Calculated properties

Task: estimate the DFT (r2SCAN) result for Ba1 Ir1 Mg1 Si1 in #129.
Answer: mean Bader charge on barium atoms 1.20 e, mean Bader charge on magnesium atoms -0.32 e, mean Bader charge on iridium atoms -1.51 e and mean Bader charge on silicon atoms 0.63 e

Q: What does r²SCAN+U give for MnO(SO4) in Pnma?
A: The mean Bader charge on manganese atoms is 2.10 e, the mean Bader charge on sulfur atoms is 4.11 e and the mean Bader charge on oxygen atoms is -1.24 e.

Task: estimate the DFT (r2SCAN) result for As2 Rh1 Zr6 in #189.
Answer: mean Bader charge on zirconium atoms 1.02 e, mean Bader charge on rhodium atoms -2.37 e and mean Bader charge on arsenic atoms -1.87 e

Q: What does DFT (r2SCAN) give for Mg4 N4 V1 in #2?
A: The mean Bader charge on magnesium atoms is 1.67 e, the mean Bader charge on vanadium atoms is 1.84 e and the mean Bader charge on nitrogen atoms is -2.13 e.

Task: estimate the DFT (r2SCAN) result for Ag1 Mg6 Sc1 in #187.
Answer: mean Bader charge on scandium atoms -3.15 e, mean Bader charge on magnesium atoms 1.02 e and mean Bader charge on silver atoms -2.05 e

Q: What does r²SCAN+rVV10 give for C14H13NO5 in #2?
A: The mean Bader charge on carbon atoms is 0.43 e, the mean Bader charge on hydrogen atoms is 0.08 e, the mean Bader charge on oxygen atoms is -1.17 e and the mean Bader charge on nitrogen atoms is -1.28 e.

Q: What does DFT (r2SCAN) give for As3 P1 S3 Y8 in #166?
A: The mean Bader charge on yttrium atoms is 1.63 e, the mean Bader charge on arsenic atoms is -2.00 e, the mean Bader charge on phosphorus atoms is -2.03 e and the mean Bader charge on sulfur atoms is -1.67 e.

Q: What does DFT (r2SCAN) give for Ir1 O6 Si1 Sr1 in #149?
A: The mean Bader charge on strontium atoms is 1.71 e, the mean Bader charge on iridium atoms is 2.25 e, the mean Bader charge on silicon atoms is 3.31 e and the mean Bader charge on oxygen atoms is -1.21 e.

Q: What does r²SCAN+U give for Gd3UO4Cl4 in Pmm2?
A: The mean Bader charge on gadolinium atoms is 2.14 e, the mean Bader charge on uranium atoms is 2.16 e, the mean Bader charge on oxygen atoms is -1.35 e and the mean Bader charge on chlorine atoms is -0.79 e.

Task: estimate the DFT (r2SCAN) result for Mo3 Ta2 Ti3 in #71.
Answer: mean Bader charge on titanium atoms 1.08 e, mean Bader charge on tantalum atoms -0.03 e and mean Bader charge on molybdenum atoms -1.07 e

Q: What does DFT (r2SCAN) give for CaMgO2 (calcium magnesium dioxide) in #59?
A: The mean Bader charge on calcium atoms is 1.50 e, the mean Bader charge on magnesium atoms is 1.74 e and the mean Bader charge on oxygen atoms is -1.62 e.

Task: estimate the r²SCAN+U result for Ba2 Co1 La2 O12 W2 in #166.
Answer: mean Bader charge on barium atoms 1.63 e, mean Bader charge on lanthanum atoms 2.21 e, mean Bader charge on cobalt atoms 1.44 e, mean Bader charge on tungsten atoms 3.15 e and mean Bader charge on oxygen atoms -1.29 e

Q: What does DFT (r2SCAN) give for Al3 Ba1 Ge3 in #223?
A: The mean Bader charge on barium atoms is 1.46 e, the mean Bader charge on aluminum atoms is 1.67 e and the mean Bader charge on germanium atoms is -2.16 e.

Q: What does r²SCAN+rVV10 give for C12H11IN2O in #2?
A: The mean Bader charge on carbon atoms is 0.24 e, the mean Bader charge on hydrogen atoms is 0.07 e, the mean Bader charge on oxygen atoms is -1.26 e, the mean Bader charge on nitrogen atoms is -1.28 e and the mean Bader charge on iodine atoms is 0.10 e.

Task: estimate the DFT (r2SCAN) result for Ag3 La4 Zn2 in #164.
Answer: mean Bader charge on lanthanum atoms 1.17 e, mean Bader charge on silver atoms -0.94 e and mean Bader charge on zinc atoms -0.93 e

Task: estimate the DFT (r2SCAN) result for Cr2 Hf1 Li3 S6 in #12.
Answer: mean Bader charge on lithium atoms 0.90 e, mean Bader charge on chromium atoms 1.35 e, mean Bader charge on hafnium atoms 2.26 e and mean Bader charge on sulfur atoms -1.28 e

Task: estimate the r²SCAN+rVV10 result for TlZnSbCl6 in P312.
Answer: mean Bader charge on thallium atoms 0.79 e, mean Bader charge on zinc atoms 1.24 e, mean Bader charge on antimony atoms 1.70 e and mean Bader charge on chlorine atoms -0.62 e

Task: estimate the r²SCAN+U result for KCoCl3 in P63/mmc.
Answer: mean Bader charge on potassium atoms 0.90 e, mean Bader charge on cobalt atoms 1.25 e and mean Bader charge on chlorine atoms -0.72 e

Task: estimate the r²SCAN+U result for Na3 Ni1 O9 Os2 in #164.
Answer: mean Bader charge on sodium atoms 0.91 e, mean Bader charge on nickel atoms 1.48 e, mean Bader charge on osmium atoms 2.68 e and mean Bader charge on oxygen atoms -1.06 e

Q: What does DFT (r2SCAN) give for Cr3 Mn1 W2 in #166?
A: The mean Bader charge on tungsten atoms is -0.05 e, the mean Bader charge on chromium atoms is 0.08 e and the mean Bader charge on manganese atoms is -0.13 e.

Q: What does r²SCAN+U give for Fe1 La4 O8 in #65?
A: The mean Bader charge on lanthanum atoms is 2.12 e, the mean Bader charge on iron atoms is 1.83 e and the mean Bader charge on oxygen atoms is -1.29 e.

Task: estimate the DFT (r2SCAN) result for Cr2 K2 S6 Sn1 in #12.
Answer: mean Bader charge on potassium atoms 0.82 e, mean Bader charge on chromium atoms 1.43 e, mean Bader charge on tin atoms 1.70 e and mean Bader charge on sulfur atoms -1.04 e

Q: What does DFT (r2SCAN) give for Ga2 Ir1 Zn8 in #12?
A: The mean Bader charge on iridium atoms is -1.29 e, the mean Bader charge on zinc atoms is 0.15 e and the mean Bader charge on gallium atoms is 0.05 e.

Q: What does r²SCAN+rVV10 give for TlNpS2F in P21/m?
A: The mean Bader charge on thallium atoms is 0.72 e, the mean Bader charge on neptunium atoms is 2.18 e, the mean Bader charge on sulfur atoms is -1.08 e and the mean Bader charge on fluorine atoms is -0.74 e.

Task: estimate the DFT (r2SCAN) result for B14 Ho4 Ni1 in #128.
Answer: mean Bader charge on holmium atoms 1.71 e, mean Bader charge on nickel atoms -0.09 e and mean Bader charge on boron atoms -0.48 e

Q: What does DFT (r2SCAN) give for Fr1 Ga1 H3 in #12?
A: The mean Bader charge on francium atoms is 0.83 e, the mean Bader charge on gallium atoms is 0.66 e and the mean Bader charge on hydrogen atoms is -0.50 e.

Q: What does r²SCAN+U give for Mn5 O18 Te3 Zn4 in #15?
A: The mean Bader charge on zinc atoms is 1.36 e, the mean Bader charge on manganese atoms is 1.55 e, the mean Bader charge on tellurium atoms is 3.42 e and the mean Bader charge on oxygen atoms is -1.30 e.

Task: estimate the DFT (r2SCAN) result for Li2BiIO6 in R-3.
Answer: mean Bader charge on lithium atoms 0.90 e, mean Bader charge on bismuth atoms 2.12 e, mean Bader charge on iodine atoms 3.65 e and mean Bader charge on oxygen atoms -1.26 e

Task: estimate the DFT (r2SCAN) result for B2 Mo2 V1 in #65.
Answer: mean Bader charge on vanadium atoms 0.83 e, mean Bader charge on molybdenum atoms 0.39 e and mean Bader charge on boron atoms -0.81 e

Q: What does DFT (r2SCAN) give for Co1 Ni1 in #129?
A: The mean Bader charge on cobalt atoms is 0.08 e and the mean Bader charge on nickel atoms is -0.08 e.

Q: What does DFT (r2SCAN) give for TlEuOs2O8 in C2/c?
A: The mean Bader charge on thallium atoms is 0.88 e, the mean Bader charge on europium atoms is 2.01 e, the mean Bader charge on osmium atoms is 2.58 e and the mean Bader charge on oxygen atoms is -1.01 e.

Q: What does DFT (r2SCAN) give for Mg8CuAg2 in C2/m?
A: The mean Bader charge on magnesium atoms is 1.36 e, the mean Bader charge on copper atoms is -3.77 e and the mean Bader charge on silver atoms is -3.57 e.